Calculated properties

[HSE06@PBE] CsI2Tl (P-3m1), (10-10) face, d_slab = 9.0 Å: conduction band minimum below the vacuum level = 2.3 eV
[HSE06@PBE] cinnabar HgTe, (10-10) face, d_slab = 11.0 Å: conduction band minimum below the vacuum level = 4.1 eV; vs expt.: HgTe (F-43m): electron affinity = 5.5 eV